First-principles data

We ran PBE on Al replacing Zn (Al_Zn) (site 3 of 6) in trigonal ordered Mg0.25Zn0.75O (P3m1) (dopant: Al, 16.7%) and found that its lattice constant a is 3.265 Å, its lattice constant c is 21.86 Å, its mean distance from the doped site to its 4 nearest neighbours is 1.882 Å and its change in volume per atom is 2.178 %. We ran LDA on cubic barium zirconate and found that its lattice constant a is 4.161 Å, its density is 6.375 g/cm³, its mean distance to the nearest neighbour is 2.253 Å and its mean distance from Zr to its 6 nearest neighbours is 2.080 Å. When it is measured, a = 4.185 Å (cubic) and the density is 6.26 g/cm³ (cubic, theoretical density). We ran PBEsol on Te replacing As (Te_As) in trigonal InAl2P2As (P3m1) (sublattice concentration 1/9) and found that its lattice constant a is 4.028 Å, its lattice constant c is 9.843 Å, its mean distance from the doped site to its 4 nearest neighbours is 2.736 Å and its change in volume per atom is 1.003 %. When a sheet of ordered Al0.5Ga0.5Se0.5S0.5 is calculated with PBEsol, the lattice constant a is 3.657 Å, the lattice constant b is 9.820 Å, the mean distance to the nearest neighbour is 2.377 Å, the height between the outermost atoms is 3.109 Å, the mean distance from Ga to its 4 nearest neighbours is 2.480 Å and the mean distance from Al to its 4 nearest neighbours is 2.386 Å. We ran r²SCAN on tetragonal SrPd2Ge2 (I4/mmm) and found that its lattice constant a is 4.397 Å, its lattice constant c is 10.32 Å, its density is 7.422 g/cm³, its mean distance to the nearest neighbour is 2.696 Å and its shortest distance between two atoms is 2.524 Å. As measured, it has a = 4.422, c = 10.131 Å (ThCr2Si2 type, polycrystal, powder X-ray diffraction). When F replacing O (F_O) (2-fold site) in α-Sr3P2O8 (R-3m) (dopant: F, 12.5%) is calculated with r²SCAN, the lattice constant a is 5.396 Å, the lattice constant c is 20.33 Å, the mean distance from the doped site to its nearest neighbour is 2.268 Å and the change in volume per atom is 3.365 %. We ran PBE on alpha-quartz GeO2 (P3121) and found that its lattice constant a is 5.083 Å and its lattice constant c is 5.764 Å. Experiment gives GeO2 (P3121) a = 4.972, c = 5.648 Å (quartz type). We ran PBE on monoclinic ordered Mg0.8Zn0.2O (C2/m) and found that its lattice constant a is 10.01 Å, its lattice constant b is 3.021 Å and its lattice constant c is 7.393 Å.